Calculated properties

r²SCAN+rVV10 gives tricarbonyl(2,3-dimethylbutadiene)ruthenium adsorbed on a full inhibitor layer of butylphosphonic acid (bound by BuPO3H2 → PC4H10O3* + ½ H2; 5.7 per nm²), less one molecule per cell, on bare ruthenium(0001) (1.57 nm² supercell) (remark: not checked against measurements; the reference layer relaxed to a lower form) a molecular adsorption energy (negative if bound) of -0.45 eV.

HSE06 + Boltzmann transport with a constant mean free path gives tetragonal Sc2Au2Sn (P4/mbm, No. 127) (r2SCAN-relaxed structure) (remark: the same calculation in r2SCAN missed its lab check; so anisotropic that a polycrystal's value can lie far from the mean) an apparent carrier concentration from the magnitude of the mean Hall coefficient at 295 K of 2.73 ×10²² cm⁻³ and a Hall mobility per nm of mean free path at 295 K of 1.20 cm²/(V s).

r²SCAN+rVV10//rev-vdW-DF2 gives the conversion of surface-bound H2 to 2 H adatoms on the Rh(111) facet with an EtCp surface density of 2.5 per nm² (surface cell area 1.57 nm²) (remark: the same calculation in rev-vdW-DF2 missed its lab check on clean surfaces' barriers; the slab's lower magnetic state isn't used; it binds differently on the clean surface; the clean surface's cell may differ in width; the top lies below the separated reactants or products) a coverage-induced shift of the transition-state energy from its clean-surface value, both relative to the gas phase of 0.42 eV.

PBE0-D3(BJ) on r²SCAN+rVV10 geometries predicts that the reaction Si-N + H2O → Si-OH + H-N of one molecule with one Si-N bond in Si-rich hydrogenated amorphous silicon nitride (a-SiN:H, 13 at.% H, Si52N56H16 supercell) (at one 1.73 Å bond picked as typical, with the attacked Si bonded to 1 H, 2 N and 1 Si, and the leaving N to 3 Si at angles of 108° and 127° to the bond) (remark: barely checked against measurements; the glass is a bond-switching model; other bonds change too; probably about 0.2 eV too low, to judge by coupled cluster on molecules; includes the molecule's move from another atom, where it may react more easily; the attacked bond doesn't fully break) has an energy barrier relative to the most stable pre-reaction complex at the bond of 1.90 eV.